* HgZn2Te3 (100) surface (I-4m2, no. 119), 6.6 Å thin film: MS1 (remark: doubtful: it includes the strain energy of another functional's geometry) surface energy 0.2 J/m²
* RbZnP (11-20) surface (P-6m2, no. 187), 8.1 Å thin film: r2SCAN meta-GGA surface energy 0.5 J/m²
* NaAgF2 (C2/m), (100) surface, 13.6 Å film: r2SCAN+D4 surface energy 0.3 J/m²
* In3Al2N4As (11-20) surface (R3m, no. 160), 7.0 Å thin film: DFT (PBEsol) surface energy 1.0 J/m²
* Ru3Rh3Co (R3m), (11-20) surface, 5.3 Å film: MACE-MPA-0 (machine-learned potential) surface energy 2.5 J/m²
* InGa3PSb3 (010) surface (P1, no. 1), 10.7 Å thin film: r2SCAN meta-GGA surface energy 0.5 J/m²
* Mg2Ga (10-10) surface (P-62m, no. 189), 4.7 Å thin film: PET-OMat-S (machine-learned potential) surface energy 0.7 J/m²
* Ti2VC3 (100) surface (I4/mmm, no. 139), 7.5 Å thin film: MACE-MPA-0 (machine-learned potential) surface energy 3.2 J/m²
* SrSiAs2 (110) surface (I-42d, no. 122), 12.6 Å thin film: PBEsol+D3(BJ) (remark: doubtful: it includes the strain energy of another functional's geometry) surface energy 0.9 J/m²
* RhPt2Al4 (0001) surface (R-3m, no. 166), 13.7 Å thin film: HSE06 hybrid DFT (remark: doubtful: it includes the strain energy of another functional's geometry) surface energy 1.6 J/m²
* Ga2AlB2As5 (010) surface (Cm, no. 8), 7.4 Å thin film: DFT-LDA (remark: doubtful: it includes the strain energy of another functional's geometry) surface energy 0.9 J/m²
* Ta6CrRu (100) surface (I4/mmm, no. 139), 11.2 Å thin film: vdW-DF-cx (remark: doubtful: it includes the strain energy of another functional's geometry) surface energy 3.2 J/m²
* Rh4Ni (0001) surface (R-3m, no. 166), 10.7 Å thin film: r2SCAN meta-GGA (remark: doubtful) surface energy 2.3 J/m²
* BaInTeO6 (11-20) surface (P312, no. 149), 8.2 Å thin film: DFT (PBEsol) surface energy 0.9 J/m²
* Pd6AgZn2 (Fmmm), (010) surface, 10.9 Å film: DFT (PBEsol) surface energy 1.8 J/m²
* V5W4Cr (P4/mmm), (110) surface, 6.4 Å film: HSE12s (remark: doubtful: it includes the strain energy of another functional's geometry) surface energy 3.4 J/m²
* Sn2HgBi2 (100) surface (P4/mbm, no. 127), 12.9 Å thin film: DFT (PBEsol) surface energy 0.3 J/m²
* PbSn2S3 (11-20) surface (P-3m1, no. 164), 4.1 Å thin film: DFT (PBEsol) surface energy 0.2 J/m²
* Ti2AgAl3 (Cmmm), (010) surface, 18.6 Å film: r2SCAN+SOC surface energy 2.0 J/m²
* GdO2 (010) surface (C2/m, no. 12), 3.9 Å thin film: LDA+U+SOC (remark: doubtful: it includes the strain energy of another functional's geometry) surface energy 1.3 J/m²
* AgSn4Sb5 (100) surface (I4/mmm, no. 139), 8.5 Å thin film: r2SCAN meta-GGA surface energy 0.3 J/m²
* Na6MgSn2 (001) surface (C2/m, no. 12), 9.2 Å thin film: DFT (PBEsol) surface energy 0.3 J/m²
* Sr2Cu2HfSe5 (010) surface (C2/m, no. 12), 6.0 Å thin film: optPBE-vdW (remark: doubtful: it includes the strain energy of another functional's geometry) surface energy 0.8 J/m²
* GaAl4PAs4 (100) surface (Imm2, no. 44), 8.0 Å thin film: vdW-DF-cx (remark: doubtful: it includes the strain energy of another functional's geometry) surface energy 0.9 J/m²